Calculated properties

The Y_Zr-H_i complex in ordered Hf0.5Zr0.5O2 (Pc, No. 7) (spin magnetic moments of 1 and 0 μB in charge states -1 and -2, respectively, metastable in charge state -2) was studied in HISS (remark: one charge is never the lowest (negative U); such values missed their lab check), where its vertical photoionisation energy for electron release from charge state -2 equals 5.36 eV.
Interstitial B in alpha-quartz SiO2 (P3221) (net spin 0 μB at charge -1 and 1 μB at charge -2, in a metastable form at charge -2) was studied in DD-r2SCAN (remark: such values missed their lab check), where its vertical photoionisation energy for electron release from charge state -2 equals 2.61 eV and its vertical luminescence energy for valence-band hole capture, initial defect charge -2 equals 7.97 eV.
Within HSE06, N_O in A-lanthanum oxide (spin magnetic moments of 0 and 1 μB in charge states +1 and 0, respectively, metastable in charge state 0) (remark: one charge is never the lowest (negative U); such energies were too low in their lab check) is found to have a vertical photoionisation energy for electron release from charge state 0 of 2.02 eV.
The Zn_In-V_In complex in bixbyite indium oxide (Ia-3, No. 206) (In sites: CN = 6 to O, d_avg = 2.18 Å, and CN = 6 to O, d_avg = 2.19 Å, M = 4 μB (q = +2), 3 μB (q = +1)) was studied in HSE06 (remark: the same atoms are lower as another defect; the spin is unsure; the host also self-traps holes; such energies were too low in their lab check), where its E_abs for hole photoemission to the valence band from q = +2 (vertical) equals 1.51 eV.
As_Ge in argutite (germanium dioxide) (net magnetization 1 μB (q = 0), 0 μB (q = -1)) was studied in HSE06 (remark: one charge is never the lowest (negative U); such energies were too low in their lab check), where its vertical photoionisation energy for electron release from charge state -1 equals 1.52 eV and its vertical luminescence energy for valence-band hole capture, initial defect charge -1 equals 2.25 eV.
The Si_Hf-W_Hf complex in baddeleyite-type hafnium oxide (spin magnetic moments of 2 and 1 μB in charge states 0 and -1, respectively, metastable in charge state -1) was studied in HISS (remark: such values missed their lab check), where its vertical photoionisation energy for electron release from charge state -1 equals 1.86 eV.
The Ga_Zn-O_i complex in IGZO (P2/m, No. 10) (ordered-cation model, N↑ − N↓ equivalent to 1 μB at q = 0 and 0 μB at q = -1) was studied in DD-r2SCAN (remark: one charge is never the lowest (negative U); such values missed their lab check), where its vertical photoionisation energy for electron release from charge state -1 equals 3.15 eV and its vertical luminescence energy for valence-band hole capture, initial defect charge -1 equals 0.93 eV.
H_i in C-type scandium oxide (net magnetization 0 μB (q = +1), 1 μB (q = 0)) was studied in HISS (remark: one charge is never the lowest (negative U); such values missed their lab check), where its vertical photoionisation energy for electron release from charge state 0 equals 6.24 eV and its vertical luminescence energy for valence-band hole capture, initial defect charge 0 equals 0.42 eV.
Within HSE06, Ge on Si's site next to S on C's site in 4H-SiC (P63mc) (on the hexagonal site of C and the hexagonal site of Si, net spin 0 μB at charge +2 and 1 μB at charge +1) (remark: the pair isn't bound at some charges; such energies were too low in their lab check) is found to have a vertical photoionisation energy for electron release from charge state +1 of 1.15 eV and a vertical luminescence energy for valence-band hole capture, initial defect charge +1 of 1.99 eV.
The C_Ge-C_Ge complex in diamond-cubic germanium (Fd-3m, No. 227) (net magnetization 1 μB (q = -1), 0 μB (q = -2)) was studied in HSE06 (remark: the spin is unsure; the pair isn't bound at some charges; such energies were too low in their lab check), where its vertical photoionisation energy for electron release from charge state -2 equals 0.27 eV, its vertical luminescence energy for valence-band hole capture, initial defect charge -2 equals 0.52 eV and its E_abs for hole photoemission to the valence band from q = -1 (vertical) equals 0.78 eV.
Within HSE06, Tc_Zr in monoclinic zirconia (P21/c, No. 14) (net magnetization 0 μB (q = +3), 1 μB (q = +2)) (remark: the host also self-traps holes; such energies were too low in their lab check) is found to have an E_abs for hole photoemission to the valence band from q = +3 (vertical) of 1.60 eV.
Hf_Al in theta-alumina (6-fold O-coordinated Al site, mean distance 1.93 Å, total magnetic moment 0 μB for q = +1 and 1 μB for q = 0) was studied in r2SCAN (remark: such energies were too low in their lab check), where its vertical photoionisation energy for electron release from charge state 0 equals 2.58 eV and its vertical luminescence energy for valence-band hole capture, initial defect charge 0 equals 2.99 eV.
P on O's site in β-Ga2O3 (C2/m) (on the O site with 3 Ga neighbours at a mean 1.91 Å, net spin 0 μB at charge +1 and 1 μB at charge 0, in a metastable form at charge +1) was studied in DD-r2SCAN (remark: a lower electronic state was found; one charge is never the lowest (negative U); such values missed their lab check), where its vertical photoionisation energy for electron release from charge state 0 equals 4.26 eV.
The P_N-V_Ga complex in wurtzite gallium nitride (net magnetization 1 μB (q = 0), 0 μB (q = -1)) was studied in DD-r2SCAN (remark: the same atoms are lower as another defect; it has rearranged away from the named sites; a lower electronic state was found; such values missed their lab check), where its vertical photoionisation energy for electron release from charge state -1 equals 2.28 eV and its vertical luminescence energy for valence-band hole capture, initial defect charge -1 equals 1.41 eV.
The Mg_Zn-V_O complex in wurtzite zinc oxide (net magnetization 0 μB (q = +2), 1 μB (q = +1)) was studied in HISS (remark: one charge is never the lowest (negative U); the pair isn't bound at some charges; such values missed their lab check), where its vertical photoionisation energy for electron release from charge state +1 equals 2.22 eV and its vertical luminescence energy for valence-band hole capture, initial defect charge +1 equals 1.24 eV.
Within HSE06, N_B in boron nitride (F-43m, No. 216) (spin magnetic moments of 1 and 0 μB in charge states -1 and -2, respectively, metastable in charge state -2) (remark: such energies were too low in their lab check) is found to have a vertical photoionisation energy for electron release from charge state -2 of 1.10 eV and a vertical luminescence energy for valence-band hole capture, initial defect charge -2 of 4.69 eV.